First-principles data

Crystal & Space group & Case & Method & Result \\
\hline
Cu & Fm-3m & Ag-F complex formed by replacing two Cu atoms with one Ag and one F, 4.14 Å pair in a 108-site cell, parent sites 4.37 Å apart, 2 host atoms common to both first shells & r²SCAN & change in the relaxation volume on pairing -0.1 Å³; largest displacement of a host atom 0.08 Å; Bader charge of Ag -0.17 e; shortest Ag-Cu distance 2.58 Å; displacement of Ag off the lattice site 0.01 Å; Bader charge of F -0.75 e \\
NiAl & Pm-3m & N-O pair (both atoms off-center substitutionals on Ni sites), structure type: CsCl, supercell: 108 sites, solute separation: 2.43 Å, site separation: 2.86 Å, common host neighbors: 2, neighbors of N: 1 Ni + 4 Al, neighbors of O: 4 Al & r²SCAN & change in the relaxation volume on pairing -0.5 Å³; largest displacement of a host atom 0.38 Å; Bader charge of N -2.21 e; shortest N-Ni distance 1.86 Å; displacement of N off the lattice site 1.39 Å; Bader charge of O -1.76 e \\
Mo & Im-3m & substitutional-interstitial Ti-N pair (Ti on the Mo site), 108-site cell, d$_{pair}$ = 3.52 Å, 2 host neighbors in common, CN(N–Mo) = 6 & r²SCAN & change in the relaxation volume on pairing 0.1 Å³; largest displacement of a host atom 0.36 Å; Bader charge of Ti 1.21 e; shortest Ti-Mo distance 2.74 Å; displacement of Ti off the lattice site 0.02 Å; Bader charge of N -1.51 e \\
Ru & P6$_3$/mmc & pair of Al atoms, each substituting for Ru,, 4.36 Å pair in a 96-site cell, parent sites 4.27 Å apart, 3 host atoms common to both first shells & r²SCAN & change in the relaxation volume on pairing 0.1 Å³; largest displacement of a host atom 0.03 Å; Bader charge of Al 1.99 e; shortest Al-Ru distance 2.64 Å; displacement of Al off the lattice site 0.05 Å \\
Ir & Fm-3m & substitutional-interstitial Ti-C pair (Ti on the Ir site), 108-site cell, d$_{pair}$ = 2.14 Å, 4 host neighbors in common, CN(C–Ir) = 5 & r²SCAN & change in the relaxation volume on pairing -0.4 Å³; largest displacement of a host atom 0.13 Å; Bader charge of Ti 1.58 e; shortest Ti-Ir distance 2.63 Å; displacement of Ti off the lattice site 0.13 Å; Bader charge of C -0.74 e \\
Al & Fm-3m & H_i-S_Al defect pair (S off-center), pair at 2.65 Å in a cell of 108 lattice sites, bridged by 2 host atoms, 4 Al in the first shell of H, 3 in that of S & r²SCAN & change in the relaxation volume on pairing 0.2 Å³; largest displacement of a host atom 0.19 Å; Bader charge of H -1.12 e; shortest H-Al distance 1.83 Å; Bader charge of S -1.74 e; shortest S-Al distance 2.39 Å \\
Ta & Im-3m & H-N pair (interstitial H and interstitial N), 108-site supercell, 3.22 Å apart, sharing 1 host neighbour, H beside 4 Ta, N beside 6 Ta & r²SCAN & change in the relaxation volume on pairing 0.2 Å³; largest displacement of a host atom 0.38 Å; Bader charge of H -0.69 e; shortest H-Ta distance 1.90 Å; Bader charge of N -1.78 e; shortest N-Ta distance 2.02 Å \\
CuAl$_2$ & I4/mcm & pair of carbon and hydrogen interstitials, structure: θ phase, supercell: 96 sites, pair distance: 2.95 Å, shared host neighbours: none, C coordination: 4 Al, H coordination: 2 Al & r²SCAN & change in the relaxation volume on pairing -1.5 Å³; largest displacement of a host atom 0.23 Å; Bader charge of C -2.59 e; shortest C-Al distance 1.96 Å; Bader charge of H -0.93 e; shortest H-Al distance 1.70 Å \\